Within r²SCAN+rVV10 with HSE06 band edges, the PbS (100)/MoO3 (100) interface is found to have a valence-band offset (film minus the substrate) of 3.08 eV and a conduction-band offset (film minus the substrate) of 0.322 eV. TaRuSb (110) covered by Nb3B4 (001) was studied in r²SCAN+rVV10 (remark: this method failed a lab check: work of separation), where its separation work equals 3.87 J/m2.